compound, space group, case, theory, He Bader charge (lowest site near the fault's middle) [e], "distance from He to the closest atom, lowest site near the center of the fault [Å]"
SiC (carborundum), P63mc, "interstitial He at the (4,2) single Shockley stacking fault on the (0001) plane, 6H polytype, Zhdanov numbers counted towards the Si face, charge 0", r2SCAN, -0.10, 2.011